First-principles data

[HSE06@PBE] indium gallium aluminum nitride InGa₃Al₂N₆ [Cm], Nᵢ⁰ center, 24-atom supercell: calculated largest energy gap near the Fermi level = 2.015 eV, calculated HOMO-LUMO gap = 2.015 eV, net spin magnetization integrated over the cell = 1 μB, largest single-site spin moment (m_max) = 0.218 μB
[PBEsol] barium chloride BaCl₂ [P6̄2m], (101̄0) slab, film 20.7 angstroms in thickness: mean nearest-neighbour distance = 3.060 Å, slab thickness between the outermost nuclei = 19.54 Å, minimum distance between any two atoms = 2.935 Å
[PBE+D3(BJ)] BiS₃Sb [R3m], free-standing 2D crystal, 3-layer stack (remark: doubtful): conduction band minimum below the vacuum level = 5.3 eV
[rigid-ion Morse (force field)] alpha-PbO2-type O₂Sn [Pbcn], (001) slab, film 7.9 angstroms in thickness: E_surf = 2.0 J m-2
[PBE] intermetallic Pd₂Cu₃ [R3̄m], (101̄1) slab, film 4.7 angstroms in thickness: mean nearest-neighbour distance = 2.461 Å, slab thickness between the outermost nuclei = 3.735 Å, minimum distance between any two atoms = 2.433 Å
[PBE] indium gallium aluminum oxide In₂GaAlO₆ [R3], In_Al⁰ center, 40-atom supercell: mean radial displacement of the defect's first coordination shell (positive outward) = 0.172 Å, maximum displacement of a host atom from its unrelaxed position = 0.226 Å
[r2SCAN+rVV10] xenotime-type AsLuO₄, V_Lu⁰ center, 48-atom supercell: net spin magnetization integrated over the cell = 3 μB, largest single-site spin moment (m_max) = 0.251 μB
[PBE] cadmium manganese telluride CdMnTe₂ [Cmmm], Bi_Te center (next to 4 Cd and 2 Mn), 1 in every 16 substituted: energy of substitution = 1.3 eV
[PBE] strontium hafnium titanium oxide Sr₃HfTi₂O₉ [Cmmm], Bi_Ti center, 1 in every 4 substituted: net spin magnetization integrated over the cell = 1 μB, largest single-site spin moment (m_max) = 0.356 μB
[r2SCAN] C15 V₂Zr [Fd3̄m], Sc_Zr center, 1 in every 8 substituted: cell parameter a = 7.364 Å, mean dopant-site bond length (CN = 16) = 3.159 Å, volume change per atom = 1.062 %
[LDA] intermetallic RuAl, slab model of the (110) surface, ≈12-Å-thick layer: work function φ = 5.0 eV
[PBEsol] face-centered cubic Au: density of electronic states g(E) within roughly 0.4 eV on either side of the Fermi level = 0.304 states/eV per atom, G_VRH = 24.27 GPa, C44 = 35.32 GPa; vs experiment: shear modulus 28.5 GPa (polycrystal, hard-drawn), C44 42 GPa (fcc, 298 K)
[PBE] ZnCd7S4Se3Te [Pm]: crystal density = 5.029 g/cm3, mean nearest-neighbour distance = 2.564 Å, cell parameter a = 7.429 Å, unit cell dimension b = 4.287 Å, c lattice constant = 14.15 Å, conventional-cell β = 99.92 degrees
[PBE+D3(BJ)] ordered AlP₀.₅As₀.₅ [P3m1]: calculated band-gap energy = 1.7 eV
[PBE+D3(BJ)] As₄Be₂GeSi [I4̄] (remark: doubtful: it includes the strain energy of another functional's geometry): mixing energy relative to BeGeAs₂ and BeSiAs₂ in the I4̄2d structure = 0.822 meV atom⁻¹
[optB88-vdW] intermetallic Ti₂AgIn [P4mm] (remark: doubtful: it includes the strain energy of another functional's geometry): formation enthalpy = 0.0 eV atom⁻¹